Simulation summary

zircon-type LuVO4 [I41/amd], Ru substituting for V, 1 in 6
functional: r2SCAN meta-GGA
net magnetic moment of the simulation cell (spin only): 1 μB
largest local magnetic moment (spin contribution): 0.533 μB

strontium nitride hydride (Sr2NH) [No. 166], neutral interstitial Cu atom, cell size N_atoms = 28
functional: AK13
net magnetic moment of the simulation cell (spin only): 1 μB
largest local magnetic moment (spin contribution): 0.185 μB

Li4Ca3Si2N6 [C2/m], neutral N interstitial, 30-atom cell
functional: AM05
net magnetic moment of the simulation cell (spin only): 1 μB
largest local magnetic moment (spin contribution): 0.332 μB

CsKS [P4/nmm], neutral Cs vacancy, 24-atom cell
functional: vdW-DF-C09
remark: doubtful: the moment doesn't fit the electron count, so bands are partly filled on this k-mesh
net magnetic moment of the simulation cell (spin only): 0.878 μB
largest local magnetic moment (spin contribution): 0.138 μB

disodium diselenide (NaSe) [No. 194], Sb-on-Se substitution, 1-in-16 replacement
functional: mBEEF
net magnetic moment of the simulation cell (spin only): 1 μB
largest local magnetic moment (spin contribution): 0.271 μB

double perovskite strontium aluminum niobate, Ru-on-Al substitution, 1-in-4 replacement
functional: GGA-PBEsol
net magnetic moment of the simulation cell (spin only): 1 μB
largest local magnetic moment (spin contribution): 0.624 μB

GaIn7PAs7 [No. 1], neutral As monovacancy (site 2 of 7), cell size N_atoms = 32
functional: GGA-PBEsol
remark: doubtful
net magnetic moment of the simulation cell (spin only): 0.212 μB
largest local magnetic moment (spin contribution): 0.022 μB

AlGaMgO4 [No. 12], neutral Al monovacancy, cell size N_atoms = 42
functional: r²SCAN+D4
net magnetic moment of the simulation cell (spin only): 3 μB
largest local magnetic moment (spin contribution): 0.684 μB

scrutinyite-type tin(IV) oxide, Cd-on-Sn substitution, 1-in-8 replacement
functional: GGA-PBEsol
net magnetic moment of the simulation cell (spin only): 2 μB
largest local magnetic moment (spin contribution): 0.249 μB

ICl [Cmcm], Se substituting for I, 1 in 16
functional: rVV10
remark: doubtful: it relaxed to a cell whose proportions differ from the given one's by over 8%
net magnetic moment of the simulation cell (spin only): 1 μB
largest local magnetic moment (spin contribution): 0.481 μB

4H-zinc monosulfide, Zr-on-Zn substitution (site 2 of 2), 1-in-16 replacement
functional: r2SCAN meta-GGA
remark: doubtful: the moment doesn't fit the electron count, so bands are partly filled on this k-mesh
net magnetic moment of the simulation cell (spin only): 1.889 μB
largest local magnetic moment (spin contribution): 0.963 μB

beta-zinc molybdenum oxide, Se-on-Zn substitution, 1-in-4 replacement
functional: vdW-DF-cx
remark: doubtful: the run may have ended in a false, metastable or unconverged electronic or spin state
net magnetic moment of the simulation cell (spin only): 0.048 μB

Hf2ZrS4Se2, Nb substituting for Zr in a sheet, 1 in 4
functional: TM
net magnetic moment of the simulation cell (spin only): 1 μB
largest local magnetic moment (spin contribution): 0.558 μB

H2MnAsO5 [C2/c], neutral As-on-Mn antisite, 36-atom cell
functional: SCAN+rVV10
remark: not the ground state
net magnetic moment of the simulation cell (spin only): 12 μB
largest local magnetic moment (spin contribution): 3.682 μB

thallium tetrafluoroaluminate (TlAlF4) [No. 15], neutral F monovacancy (2-fold site), cell size N_atoms = 24
functional: r2SCAN meta-GGA
net magnetic moment of the simulation cell (spin only): 1 μB
largest local magnetic moment (spin contribution): 0.033 μB

MnTi2Ba3O9 [No. 164], neutral interstitial O, cell size N_atoms = 45
functional: r²SCAN+rVV10
net magnetic moment of the simulation cell (spin only): 9 μB
largest local magnetic moment (spin contribution): 2.587 μB